According to TM, the Ti-Fe-Pd compound Ti3Fe2Pd in P4/mmm (remark: doubtful: it includes the strain energy of another functional's geometry) has a formation energy of -0.43 eV per atom.